DFT results

Compound, System, Functional, Remark, ¹⁷⁷Hf Fermi contact hyperfine interaction [MHz], Axial part (A∥ − A_iso)/2 of the ¹⁷⁷Hf hyperfine tensor [MHz]
m-hafnium dioxide, "complex formed by an Y substitutional on Hf and a Ta substitutional on Hf (YHf–TaHf), charge +1, spin 1/2, about C1 symmetry, nucleus: Hf with 7 O at 2.03 to 2.29 Å, 2.14 Å from the atom with the most spin", r²SCAN on HSE06 geometries, the isotropic part lacks core polarization, -16.6, -0.68